Simulation summary

1. H|Si2|Cl at −1% strain with 15×10¹² holes per cm²: VASP (PBE, rigid bands) Stark-induced change in the band gap -29 meV, gate bias -1.19 V, CET 1.69 nm
2. CH3|Ge4Si2|Br at +2% strain with 20×10¹² electrons per cm²: VASP (PBE, rigid bands) Stark-induced change in the band gap 82 meV, CET 1.75 nm
3. H|Si1Ge3|Br at +0.25% strain with 12.5×10¹² holes per cm²: VASP (PBE, rigid bands) Stark-induced change in the band gap -113 meV
4. H/Si2/H under 0.5% tensile strain at an electron concentration of 1.7×10¹³ cm⁻²: our DFT code (LDA, charged gate) Stark-induced change in the band gap -5 meV, gate bias 2.04 V, CET 1.64 nm
5. CN|Si1Ge1|H with 6×10¹² electrons per cm²: VASP (PBE, rigid bands) Stark-induced change in the band gap -32 meV, gate bias -2.42 V, CET 1.81 nm
6. CH3|Ge3|H with 11×10¹² holes per cm²: our DFT code (LDA, rigid bands) Stark-induced change in the band gap -9 meV, gate bias -0.140 V, CET 1.70 nm
7. Cl|Ge4Si2|H at −3% strain with 12×10¹² electrons per cm²: our DFT code (LDA, rigid bands) Stark-induced change in the band gap 173 meV, CET 1.64 nm
8. H|Si2Ge1|H at −0.7% strain with 12×10¹² electrons per cm²: our DFT code (LDA, charged gate) Stark-induced change in the band gap -85 meV, CET 1.68 nm